DFT results

When vacancy-assisted diffusion of substitutional Au on Co sites in CaF2-type CoSi2 (path: the lowest for long-range travel) is calculated with DFT (PBEsol) (remark: not checked against measurements), the migration barrier at a hydrostatic volumetric strain of -1.5% is 2.459 eV, the migration barrier at a hydrostatic volumetric strain of +1.5% is 2.302 eV, the Em at -2% biaxial (001) in-plane strain, most favourable orientation is 2.405 eV, the Em at +2% biaxial (001) in-plane strain, most favourable orientation is 2.348 eV, the migration energy at -1% strain under uniaxial stress along [100], most favorable orientation is 2.397 eV and the migration energy at +1% strain under uniaxial stress along [100], most favorable orientation is 2.339 eV.